DFT results

Y6IrAs2 [P-62m] | r²SCAN+rVV10 | plasma frequency: 1.96 eV | rms Fermi velocity: 3.30 ×10⁵ m/s | resistivity times mean free path: 43.7 ×10⁻¹⁶ Ω m² | lowest plasma frequency: 1.38 eV | highest plasma frequency: 2.78 eV | resistivity times mean free path along best axis: 22.7 ×10⁻¹⁶ Ω m²
Ag2GaBO4 [I-4] | r2SCAN | electron mass (in the ab plane): 0.32 m_e | electron mass (along c): 0.35 m_e
Sr2YPt9 [R-3m] | r2SCAN | plasma frequency: 3.39 eV | rms Fermi velocity: 3.80 ×10⁵ m/s | resistivity times mean free path: 17.5 ×10⁻¹⁶ Ω m² | lowest plasma frequency: 2.66 eV | highest plasma frequency: 3.70 eV | resistivity times mean free path along best axis: 14.6 ×10⁻¹⁶ Ω m²
MoNi4Rh [F-43m] | r2SCAN | interband ε2 (0.5 eV): 121 | interband ε2 (0.75 eV): 100 | interband ε2 (1 eV): 85 | interband ε2 (1.25 eV): 81 | interband ε2 (1.5 eV): 61 | interband ε2 (2 eV): 41